Relaxed structures from a DFT study of C2H2 adsorbed on Al/Ir-terminated IrAl(110) precovered with 15.6 Al per nm²

They can include metastable forms and reference structures, such as a clean host or a free molecule. Learned potentials proposed many of the starting structures, and made any amorphous part.

A slab (Al48C2H2Ir32), relaxed in rev-vdW-DF2 with the first 32 atoms held:
84
Lattice="10.4141 0 0 -3.4714 9.8185 0 0 0 25" pbc="T T F"
Ir 0.868 1.227 6
Al 3.471 1.227 6
Ir 6.075 1.227 6
Al 8.678 1.227 6
Al 0 3.682 6
Ir 2.603 3.682 6
Al 5.207 3.682 6
Ir 7.81 3.682 6
Ir -0.868 6.136 6
Al 1.736 6.136 6
Ir 4.339 6.136 6
Al 6.943 6.136 6
Al -1.736 8.591 6
Ir 0.868 8.591 6
Al 3.471 8.591 6
Ir 6.075 8.591 6
Al 0 0 8.126
Ir 2.603 0 8.126
Al 5.207 0 8.126
Ir 7.81 0 8.126
Ir -0.868 2.455 8.126
Al 1.736 2.455 8.126
Ir 4.339 2.455 8.126
Al 6.943 2.455 8.126
Al -1.736 4.909 8.126
Ir 0.868 4.909 8.126
Al 3.471 4.909 8.126
Ir 6.075 4.909 8.126
Ir -2.603 7.364 8.126
Al 0 7.364 8.126
Ir 2.603 7.364 8.126
Al 5.207 7.364 8.126
Ir 0.874 1.214 10.245
Ir 6.074 1.241 10.237
Ir 2.618 3.68 10.245
Ir 7.812 3.686 10.244
Ir -0.871 6.133 10.244
Ir 0.855 8.587 10.236
Al 3.466 1.231 10.272
Al 8.676 1.235 10.27
Al -0.004 3.685 10.262
Al 5.207 3.693 10.271
Al 1.728 6.136 10.269
Ir 4.337 6.142 10.254
Al 6.937 6.141 10.28
Al -1.746 8.587 10.271
Al 3.464 8.597 10.269
Ir 6.069 8.591 10.254
Al 5.149 0.041 12.269
Al 10.36 0.022 12.348
Al 1.687 2.489 12.302
Al 6.915 2.481 12.345
Al 8.646 4.932 12.346
Al 3.432 4.952 12.348
Al -0.034 7.381 12.345
Al 5.166 7.393 12.365
Ir 2.605 0.005 12.502
Ir 7.78 0.015 12.457
Ir -0.86 2.454 12.451
Ir 4.335 2.451 12.501
Ir 0.871 4.903 12.451
Ir 6.068 4.895 12.468
Ir -2.593 7.374 12.468
Ir 2.579 7.388 12.457
Al 2.885 1.642 14.473
Al 2.89 9.002 14.463
Al 8.149 1.679 14.575
Al -0.626 4.126 14.64
Al 4.607 4.242 14.638
Al 1.132 6.486 14.576
Al 6.339 6.563 14.624
Al -2.464 8.969 14.638
Al 0.276 1.714 14.845
Al 1.948 4.079 14.845
Al 5.513 1.904 14.902
Al 7.162 4.126 14.866
Al -1.504 6.6 14.869
Al 3.694 6.648 14.931
Al 0.043 8.896 14.902
Al 5.377 9.029 14.932
C 5.173 0.027 15.79
C 3.944 0.891 15.925
H 2.144 9.534 16.746
H 3.635 1.111 16.953

A slab (Al48C2H2Ir32), relaxed in rev-vdW-DF2 with the first 32 atoms held:
84
Lattice="10.4141 0 0 -3.4714 9.8185 0 0 0 25" pbc="T T F"
Ir 0.868 1.227 6
Al 3.471 1.227 6
Ir 6.075 1.227 6
Al 8.678 1.227 6
Al 0 3.682 6
Ir 2.603 3.682 6
Al 5.207 3.682 6
Ir 7.81 3.682 6
Ir -0.868 6.136 6
Al 1.736 6.136 6
Ir 4.339 6.136 6
Al 6.943 6.136 6
Al -1.736 8.591 6
Ir 0.868 8.591 6
Al 3.471 8.591 6
Ir 6.075 8.591 6
Al 0 0 8.126
Ir 2.603 0 8.126
Al 5.207 0 8.126
Ir 7.81 0 8.126
Ir -0.868 2.455 8.126
Al 1.736 2.455 8.126
Ir 4.339 2.455 8.126
Al 6.943 2.455 8.126
Al -1.736 4.909 8.126
Ir 0.868 4.909 8.126
Al 3.471 4.909 8.126
Ir 6.075 4.909 8.126
Ir -2.603 7.364 8.126
Al 0 7.364 8.126
Ir 2.603 7.364 8.126
Al 5.207 7.364 8.126
Ir 0.857 1.234 10.248
Ir 6.074 1.229 10.245
Ir 2.598 3.681 10.233
Ir 4.337 6.143 10.227
Ir 0.865 8.588 10.247
Ir 6.084 8.59 10.234
Al 3.462 1.224 10.263
Al 8.672 1.235 10.281
Al -0.01 3.683 10.286
Al 5.201 3.68 10.256
Ir 7.822 3.677 10.263
Ir -0.866 6.132 10.255
Al 1.73 6.144 10.257
Al 6.952 6.148 10.261
Al -1.735 8.593 10.275
Al 3.462 8.595 10.257
Al 5.165 0.023 12.343
Al 10.383 0.022 12.336
Al 1.695 2.474 12.344
Al 3.459 4.934 12.312
Al 5.178 7.386 12.32
Ir 4.305 2.454 12.424
Al 6.878 2.493 12.367
Ir 0.888 4.902 12.431
Ir 6.074 4.93 12.403
Al 8.632 4.932 12.387
Al -0.034 7.387 12.366
Ir 2.601 7.361 12.442
Ir 4.347 9.794 12.412
Ir 2.586 0.006 12.45
Ir -2.606 7.379 12.475
Ir 9.529 2.445 12.565
Al 7.974 1.473 14.543
Al 4.805 4.116 14.526
Al -0.384 4.27 14.544
Al 2.9 1.756 14.629
Al 6.389 6.446 14.553
Al -2.349 8.996 14.646
Al 2.838 8.985 14.626
Al 1.164 6.652 14.68
Al 5.403 1.621 14.776
Al 0.314 1.69 14.805
Al 2.241 4.319 14.772
Al 3.754 6.582 14.784
Al 5.387 8.846 14.803
Al -1.479 6.594 14.867
Al 0.215 9.121 14.858
Al 7.34 4.065 14.998
C 8.516 2.708 16.066
C -0.443 2.977 16.099
H 8.018 2.547 17.04
H 0.03 3.214 17.061
